| Crystal | Symmetry | System | Method | Remark | Result |
|---|---|---|---|---|---|
| hafnium disilicide | Cmcm, orthorhombic | free-standing 0.92 nm diameter [100] nanowire, 15-atom Hf5Si10 repeat unit | PBEsol on rescaled r²SCAN geometries | partly reconstructed from the ideal cut; its moments gain little, and may vanish with more k-points | maximum atomic magnetic moment 0.11 μB; minimum atomic magnetic moment m_min (negative when opposite to the largest moment) 0.00 μB; sum of local magnetic moments per 15-atom cell 0.35 μB |
| cobalt monosilicide | P2_13, cubic | free-standing 1.32 nm diameter [111] nanowire, 98-atom Co49Si49 repeat unit | PBEsol on rescaled r²SCAN geometries | - | maximum atomic magnetic moment 1.08 μB; minimum atomic magnetic moment m_min (negative when opposite to the largest moment) -0.09 μB; sum of local magnetic moments per 98-atom cell 13.29 μB |
| elemental silicon | Fd-3m, cubic | cleavage on the (310) plane, faces terminated by complementary parts of a single atomic layer | DFT-r2SCAN | this cut was chosen for its relaxed work, and a flat one may break fewer bonds | largest site magnetic moment with the two halves pulled rigidly apart by 1.9 Å 0.18 μB; largest site magnetic moment with the two halves pulled rigidly apart by 2.6 Å 0.19 μB; largest site magnetic moment with the two halves pulled rigidly apart by 3.6 Å 0.19 μB; largest local moment μ_max in the unrelaxed, widely separated halves 0.21 μB |
| elemental ruthenium | P6_3/mmc, hexagonal | cleavage through a sheet of Co on Ru sites in the (0001) plane, 5.26 Co atoms/nm² (1 per 3 primitive surface cells), charge-neutral supercell, cleaved between atomic layers 2.13 Å apart | DFT-r2SCAN | - | largest site magnetic moment with the two halves pulled rigidly apart by 2.2 Å 2.03 μB; largest local moment μ_max in the unrelaxed, widely separated halves 2.02 μB |
| Nb3Al | Pm-3n | free-standing 0.72 nm thick (100) film, 5 atomic layers, both faces Al/Nb-terminated | DFT-r2SCAN | magnetic here, unlike the bulk, perhaps spuriously; functionals differ widely on its moments | maximum atomic magnetic moment 0.11 μB; minimum atomic magnetic moment m_min (negative when opposite to the largest moment) -0.03 μB; sum of local magnetic moments per 11-atom cell 0.38 μB |
| OsSi | Pm-3m | free-standing 0.81 nm diameter [100] nanowire, 12 atoms per repeat, as Os6Si6 | PBEsol on rescaled r²SCAN geometries | functionals differ widely on its moments; its moments gain little, and may vanish with more k-points | maximum atomic magnetic moment 0.00 μB |
| titanium monoaluminide | P4/mmm, tetragonal | free-standing 1.83 nm thick (110) film, 13 atomic layers thick, Al-terminated on both sides, indices refer to the four-atom unit cell | PBEsol on rescaled r²SCAN geometries | functionals differ widely on its moments | maximum atomic magnetic moment 0.00 μB |
| Al3Hf | I4/mmm, tetragonal | free-standing 0.44 nm diameter [001] nanowire, Al3Ti-type (D022), 8 atoms per axial period, composition Al6Hf2 | DFT-r2SCAN | partly reconstructed from the ideal cut; magnetic here, unlike the bulk, perhaps spuriously | maximum atomic magnetic moment 0.14 μB; minimum atomic magnetic moment m_min (negative when opposite to the largest moment) 0.00 μB; sum of local magnetic moments per 8-atom cell 0.40 μB |